Computed values

According to r²SCAN+rVV10, HgRb₂O (Cm) has a nearest neighbours (Hg–O) of 2.25 Å and a nearest neighbours (Rb–O) of 2.76 Å.
According to r²SCAN, La2Zn4In3Ga (P-4m2) has a nearest neighbours (Zn–In) of 2.60 Å, a nearest neighbours (Zn–Ga) of 2.67 Å and a nearest neighbours (La–Zn) of 3.40 Å.
According to r²SCAN+rVV10, Mn₂Y₅Te₂ (Cmcm) has a nearest neighbours (Mn–Mn) of 2.44 Å, a nearest neighbours (Y–Mn) of 3.01 Å and a nearest neighbours (Y–Te) of 3.16 Å.
At the r²SCAN level, Al₃ZnSr₃ (C2/m) shows a nearest neighbours (Zn–Al) of 2.59 Å, a nearest neighbours (Al–Al) of 2.78 Å, a nearest neighbours (Sr–Zn) of 3.28 Å and a nearest neighbours (Sr–Al) of 3.35 Å.